Calculated properties

bilayer of α-In2Se3-type Al2Se3 (fourfold side down) with its upper layer shifted 1/6 of the cell's long diagonal from AbBcA AcCbA stacking, sites lettered from the bottom, anions in capitals, AbBcA BaAcB is at 1/3 by r2SCAN+rVV10 (remark: not checked against measurements; rough, as the gap is nearly or fully closed) → total energy minus that of the AbBcA BaAcB stacking 39.67 meV per unit cell, interlayer distance between facing atomic planes 3.655 angstrom, change in electrostatic potential from the bottom vacuum to the top vacuum -3807.6 mV